{"formula": "reconstructed, initially unterminated m-HfO2(001) with 2 F substituting for each O (8.5 per nm²)", "case": "recoil ejection of HfF from the surface, HfF given 6.349 eV along the outward surface normal as one unit, bound to the surface by 1 Hf-O and 5 Hf-F bonds, Hf 1.57 Å beneath the top atom, 1.06 nm² cell, T = 0 K, one MD run", "xc": "r²SCAN molecular dynamics", "remark": "may be off, as the trajectory didn't conserve energy well", "polar emission angle of HfF4 on clearing the surface [degrees]": 24, "in-plane COM kinetic energy of the outgoing HfF4 as it escapes the surface [eV]": 0.10, "internal kinetic energy of HfF4 at the moment of escape [eV]": 0.44, "total kinetic energy of the slab atoms at the moment the HfF4 comes clear [eV]": 1.23, "max. displacement in the slab as the HfF4 group gets clear [angstrom]": 1.02}
{"formula": "clean W(110) surface", "case": "one impact of a neutral 50 eV Ar atom, 75° off-normal incidence, aimed along a line 1.83 Å from one top-layer W atom and 1.43 Å from another, substrate temperature 0 K, at the instant of maximum force on the projectile", "xc": "RPBE on r²SCAN geometries", "remark": "not checked against measurements; one trajectory, not a mean", "potential energy V (zero for the slab at rest with the projectile far away) [eV]": 4.36}
{"formula": "amorphous Al2O3/amorphous In3GaZn2O8 heterostructure", "case": "Zn atom (bonded to 3 O at 1.92 to 2.06 Å, 1 Zn at 2.44 Å and 1 In at 2.95 Å; 1.5 Å from the defect's centre; 5.4 Å into the amorphous In3GaZn2O8 from the interface) at an O vacancy (charge 0; 5.2 Å into the amorphous In3GaZn2O8 from the interface) in a stack", "xc": "r²SCAN ΔSCF on HSE06 geometries", "remark": "atoms' shifts narrowly missed their lab check; one small model of the interface", "Zn 2p binding energy shift relative to the average inside the defect-free amorphous In3GaZn2O8 [eV]": 0.17}
{"formula": "ZnO (zinc oxide)", "case": "Cu_Zn-S_O associate, charge 0, spin 1/2, about Cs symmetry, nucleus: O with 3 Zn at 1.94 Å and 1 Cu at 2.12 Å, 2.12 Å from the atom with the most spin", "xc": "r²SCAN on HSE06 geometries", "¹⁷O quadrupole coupling constant [MHz]": 1.91, "atomic spin population (Voronoi partitioning) [electrons]": 0.006}
{"formula": "isolated N atom on unsupported graphene containing an SW(55-77) defect", "xc": "rev-vdW-DF2 on r²SCAN+rVV10 geometries", "remark": "barely checked against measurements", "binding energy at the most stable site (relative to the free atom, positive if bound) [eV]": 3.67}
{"formula": "clean 2×1-reconstructed Si(001) surface", "case": "band of the bend of SiH bonded to three Si (2 modes per cell) at the reacting site after the step SiH4(g) → SiH3* + H* (at neighbouring atoms of two dimers in one row (bare Si and bare Ge)), 2.4 nm² supercell", "xc": "r²SCAN+rVV10", "remark": "not checked against measurements; the product may have lower forms", "IR intensity per cell with the field normal to the surface [km/mol]": 0.0}
{"formula": "α-cristobalite SiO2(101) with 4.9 single silanols per nm²", "case": "surface O atom (bonded to H and Si, and to Ga of the adsorbate; donating an H bond to O; level with the adsorbate-free surface's top heavy atom) beside intact adsorbed Ga2Cl6, coverage 0.61 per nm²", "xc": "PBEsol ΔSCF on r²SCAN+rVV10 geometries", "remark": "its lab check passed, but had no case like this; partly dissociated, with a bond stretched by over 18%", "O 1s binding energy (referenced to the vacuum level of the adsorbate-free surface, calibrated to one measured line) [eV]": 539.87, "binding energy offset of the oxygen 1s photoemission peak from the substrate's own peak [eV]": 1.93}
{"formula": "AlHF2(a) → AlF2(a) + H(a) on the Al-terminated (10-11) face of Ni2Al3", "xc": "RPBE//rev-vdW-DF2", "transition-state energy relative to the adsorbed reactant [eV]": 0.37, "saddle-point energy with respect to the gaseous reactant [eV]": -1.45}
{"formula": "amorphous oxide with a metal composition of In:Ga:Zn = 1:1:2", "case": "O atom (neighbours Zn at 2.15 Å (which has 4 O), In at 2.15 Å (6 O), In at 2.17 Å (6 O), In at 2.18 Å (4 O); 3.43 Å from the defect) at an O vacancy holding one H (charge 0; as H on metal; the missing O was bonded to 3 In and 1 Zn; nearest metals Zn at 1.9 Å, In at 2.0 Å, In at 2.3 Å, In at 2.6 Å and Zn at 3.7 Å)", "xc": "LAK on r²SCAN geometries", "remark": "not checked against measurements; a learned potential made the glass; it may ionize in a larger cell; this form is never the stable one in HSE06", "¹⁷O isotropic hfcc [MHz]": -69.2, "principal ¹⁷O hyperfine coupling constant of smallest magnitude [MHz]": -59.5, "intermediate-magnitude principal value of the ¹⁷O hyperfine tensor [MHz]": -59.7, "largest-magnitude principal value of the ¹⁷O hyperfine tensor [MHz]": -88.5}
{"formula": "cubic NiAl (nickel monoaluminide)", "sg": "Pm-3m", "case": "randomly distributed Mg_Al substitutional defects, c = 25.0/100 per lattice site, or 50% relative to Al sites only", "xc": "PBEsol", "minimum interatomic distance r_min for Al-Al pairs [angstrom]": 2.84, "shortest Al–Mg distance [angstrom]": 2.85, "shortest Al–Ni distance [angstrom]": 2.38, "minimum interatomic distance r_min for Mg-Mg pairs [angstrom]": 2.83, "shortest Mg–Ni distance [angstrom]": 2.48, "minimum interatomic distance r_min for Ni-Ni pairs [angstrom]": 2.60}
{"formula": "4H-silicon carbide", "case": "Y_Si, k configuration on the Si sublattice, M(q = +1) = 0 μ_B, M(q = 0) = 1 μ_B", "xc": "HSE06", "remark": "the spin is unsure; may be a broken-symmetry spin state; such values missed their lab check", "FWHM at 0 K of the luminescence from electron capture by a centre of charge +1 [eV]": 0.28}
{"formula": "reaction RuCp2* + H* → Ru(Cp)* + CpH* on Al-terminated RuAl(100) precovered with 16.1 H per nm²", "case": "1.61 nm² surface supercell", "xc": "rev-vdW-DF2", "remark": "DFT didn't follow the whole path", "length of the breaking Ru-C bond in the transition state [angstrom]": 2.30, "length of the forming C-H bond in the transition state [angstrom]": 2.56, "absolute value of the transition-state imaginary frequency, frozen slab [cm-1]": 73, "net adsorbate charge at the transition state from Bader analysis [e]": -1.78, "ZPE correction to E_a,fwd [eV]": -0.16}